Computed values

compound & case & theory & remark & result \\
\hline
rutile TiO$_2$ with 1 Ti replaced by In and 1 by Ta in a supercell of 8 formula units & lowest arrangement found, stress-free, space group P1 & r2SCAN+rVV10 & not checked against measurements; functionals give different space groups & O contribution to the valence band maximum 0.98; fractional contribution of titanium to the conduction band edge 0.92; fractional contribution of oxygen to the conduction band edge 0.05 \\
perovskite PrAlO3 & stress-free, space group R-3c & r2SCAN+rVV10 & not checked against measurements; 4f levels left out & O contribution to the valence band maximum 0.94; Pr contribution to the valence band maximum 0.06; fractional contribution of praseodymium to the conduction band edge 0.81; fractional contribution of oxygen to the conduction band edge 0.19 \\
a (111) superlattice of perovskite SrTiO3 and CaZrO3 & 1 and 1 cation planes in turn, stress-free, space group Pc & r2SCAN+rVV10 & not checked against measurements & O contribution to the valence band maximum 0.95; fractional contribution of titanium to the conduction band edge 0.75; fractional contribution of zirconium to the conduction band edge 0.17; fractional contribution of oxygen to the conduction band edge 0.05 \\
MgO/CaO superlattice (rock salt, (110) orientation) & 1 and 1 cation planes in turn, stress-free, space group P4/mmm & r2SCAN+rVV10 & not checked against measurements & O contribution to the valence band maximum 0.97; fractional contribution of magnesium to the conduction band edge 0.44; fractional contribution of oxygen to the conduction band edge 0.37; fractional contribution of calcium to the conduction band edge 0.18 \\
Sr-site-substituted SrTiO$_3$ in the perovskite structure (1 Ba per 4 f.u.) & (110) film at 0% biaxial strain, space group Pm & r2SCAN+rVV10 & not checked against measurements; for one orientation of the dopants & O contribution to the valence band maximum 0.99; fractional contribution of titanium to the conduction band edge 0.92; fractional contribution of oxygen to the conduction band edge 0.05 \\
Ga-doped rutile TiO$_2$ with 2 Ga replacing Ti and 1 O vacancy per 8 formula units & lowest arrangement found, stress-free, space group P1 & r2SCAN+rVV10 & not checked against measurements & O contribution to the valence band maximum 0.98; fractional contribution of titanium to the conduction band edge 0.88; fractional contribution of gallium to the conduction band edge 0.06; fractional contribution of oxygen to the conduction band edge 0.06 \\
rutile phase of TiO$_2$ & (101) film clamped to the lattice of RuO2, space group P21/c & r2SCAN+rVV10 & not checked against measurements & O contribution to the valence band maximum 0.97; fractional contribution of titanium to the conduction band edge 0.96 \\
Ti-site-substituted SrTiO$_3$ in the perovskite structure (3 Sn per 8 f.u.) & one quasi-random cell, stress-free, space group P1 & r2SCAN+rVV10 & not checked against measurements & O contribution to the valence band maximum 0.98; fractional contribution of titanium to the conduction band edge 0.93; fractional contribution of oxygen to the conduction band edge 0.05 \\
Mg/Nb-substituted SrTiO$_3$ in the perovskite structure (1 Ti-site Mg and 2 Ti-site Nb per 8 f.u.) & lowest arrangement found, stress-free, space group P1 & r2SCAN+rVV10 & not checked against measurements; its symmetry isn't settled & O contribution to the valence band maximum 0.96; fractional contribution of titanium to the conduction band edge 0.72; fractional contribution of niobium to the conduction band edge 0.20; fractional contribution of oxygen to the conduction band edge 0.07 \\
rutile-type TiO$_2$ with 3 Ce substituted for Ti per 8 formula units & one quasi-random cell, stress-free, space group C2 & r2SCAN+rVV10 & not checked against measurements & O contribution to the valence band maximum 0.97; fractional contribution of cerium to the conduction band edge 0.99 \\
bismuth-doped TiO$_2$ anatase (2 Bi in place of titanium and 1 vacant oxygen site in 8 formula units) & lowest arrangement found, stress-free, space group P-1 & r2SCAN+rVV10 & not checked against measurements; the anatase cell is probably only metastable & O contribution to the valence band maximum 0.87; Bi contribution to the valence band maximum 0.09; fractional contribution of titanium to the conduction band edge 0.94; fractional contribution of oxygen to the conduction band edge 0.06 \\
perovskite BaSnO3 & (111) film at -2% biaxial strain, space group R-3m & r2SCAN+rVV10 & not checked against measurements & O contribution to the valence band maximum 0.99; fractional contribution of tin to the conduction band edge 0.70; fractional contribution of oxygen to the conduction band edge 0.30 \\
rutile TiO2 with 4 In for Ti and 4 Sb for Ti in 8 formula units & lowest arrangement found, stress-free, space group P-421m & r2SCAN+rVV10 & not checked against measurements & O contribution to the valence band maximum 1; fractional contribution of oxygen to the conduction band edge 0.36; fractional contribution of antimony to the conduction band edge 0.34; fractional contribution of indium to the conduction band edge 0.30 \\
strontium-doped TiO$_2$ anatase (1 Sr in place of titanium and 1 vacant oxygen site in 16 formula units) & lowest arrangement found, stress-free, space group Pm & r2SCAN+rVV10 & not checked against measurements & O contribution to the valence band maximum 0.91; Ti contribution to the valence band maximum 0.07; fractional contribution of titanium to the conduction band edge 0.97 \\
perovskite-type SrTiO$_3$/BaTiO$_3$ superlattice with (111) interfaces & 1 and 1 cation planes in turn, stress-free, space group R3m & r2SCAN+rVV10 & not checked against measurements & O contribution to the valence band maximum 0.99; fractional contribution of titanium to the conduction band edge 0.91; fractional contribution of oxygen to the conduction band edge 0.07 \\
perovskite-phase BaTiO$_3$ & (110) film clamped to the lattice of SrRuO3, space group Amm2 & r2SCAN+rVV10 & not checked against measurements & O contribution to the valence band maximum 0.99; fractional contribution of titanium to the conduction band edge 0.93; fractional contribution of oxygen to the conduction band edge 0.05 \\
Ti-site-substituted SrTiO$_3$ in the perovskite structure (6 Zr per 8 f.u.) & one quasi-random cell, stress-free, space group P21 & r2SCAN+rVV10 & not checked against measurements & O contribution to the valence band maximum 0.96; fractional contribution of titanium to the conduction band edge 0.72; fractional contribution of zirconium to the conduction band edge 0.16; fractional contribution of oxygen to the conduction band edge 0.08 \\
Ruddlesden-Popper-type Ba$_3$Zr$_2$O$_7$ & stress-free, space group I4/mmm & r2SCAN+rVV10 & not checked against measurements; functionals give different space groups & O contribution to the valence band maximum 0.99; fractional contribution of zirconium to the conduction band edge 0.89; fractional contribution of barium to the conduction band edge 0.07 \\
rutile phase of GeO$_2$ & stress-free, space group P42/mnm & r2SCAN+rVV10 & not checked against measurements & O contribution to the valence band maximum 1; fractional contribution of germanium to the conduction band edge 0.64; fractional contribution of oxygen to the conduction band edge 0.36 \\
perovskite SrTiO3 & (111) film at +2% biaxial strain, space group Cc & r2SCAN+rVV10 & not checked against measurements; functionals give different space groups & O contribution to the valence band maximum 0.98; fractional contribution of titanium to the conduction band edge 0.89; fractional contribution of oxygen to the conduction band edge 0.07 \\
Sc/Ta co-substituted anatase TiO$_2$ with 4 Sc and 4 Ta on the Ti sublattice per 8 f.u. & lowest arrangement found, stress-free, space group P2/c & r2SCAN+rVV10 & not checked against measurements & O contribution to the valence band maximum 0.98; fractional contribution of tantalum to the conduction band edge 0.57; fractional contribution of scandium to the conduction band edge 0.37; fractional contribution of oxygen to the conduction band edge 0.06 \\
anatase-phase TiO$_2$ in which germanium replaces 2 of the titanium atoms in 8 formula units & one quasi-random cell, stress-free, space group C2/m & r2SCAN+rVV10 & not checked against measurements & O contribution to the valence band maximum 0.97; fractional contribution of titanium to the conduction band edge 0.98 \\
Al-doped rutile TiO$_2$ with 2 Al replacing Ti and 1 O vacancy per 16 formula units & lowest arrangement found, (100) film at 0% biaxial strain, space group Fmm2 & r2SCAN+rVV10 & not checked against measurements; functionals give different space groups & O contribution to the valence band maximum 0.98; fractional contribution of titanium to the conduction band edge 0.95; fractional contribution of oxygen to the conduction band edge 0.05 \\
Sr-site-substituted SrTiO$_3$ in the perovskite structure (1 Ba per 4 f.u.) & (001) film clamped to the lattice of LaNiO3, space group Cmm2 & r2SCAN+rVV10 & not checked against measurements; for one orientation of the dopants & O contribution to the valence band maximum 0.98; fractional contribution of titanium to the conduction band edge 0.95 \\